Q: What does hybrid DFT (HSE06) give for a complex of In at the Ga position and Cd at the Ga position (In_Ga–Cd_Ga) in wurtzite GaN (space group P6_3mc) (charge +1, spin 1, about C1 symmetry, nucleus: N with 3 Ga at 1.94 to 1.96 Å and 1 Cd at 2.19 Å, with the most spin)?
A: The net p-electron spin within the atom's projector augmented-wave sphere is 0.307 electrons.

Task: estimate the DFT (r2SCAN) result for manganese interstitial in methylated silica glass (SiCOH) with two methyls per three silicon atoms (mean of per-cell minimum-energy sites) (remark: not checked against measurements; the glass is a bond-switching model).
Answer: double donor level (+2/+1) above E_v 2.84 eV and donor level (+1/0) above E_v 3.09 eV

Task: estimate the HSE06 ΔSCF on r2SCAN+rVV10 geometries result for a C atom (in C5H5Mg; bonded to H, 2 C and Mg; one of 2 alike) of reacted MgCp2 (split into C5H5Mg (on N and Si) and C5H5 (on Si)) on bare (0001)-oriented β-Si3N4 surface (surface coverage 0.67 nm⁻²) (remark: its lab check passed, but had no case like this; the surface is metastable, as it has a lower form; other products may be lower).
Answer: C 1s binding energy (referenced to the vacuum level of the adsorbate-free surface, calibrated to one measured line) 290.30 eV

Q: What does RPBE on r2SCAN+rVV10 geometries give for a wurtzite Al0.67Sc0.33N(0001) film sandwiched between two Mo(110) electrodes under short-circuit boundary conditions (8 cation planes thick, ordered alloy with zigzag chains of the rarer cation, bcc Mo strained to fit the film, abrupt single-domain model, with Pt in place of the metal of the electrode's first plane at its top interface, polarized toward the top interface) (remark: not checked against measurements; an electrode reconstructed)?
A: The electric field in the film perpendicular to the interfaces (positive in the polarisation direction) is 3.1 MV/cm.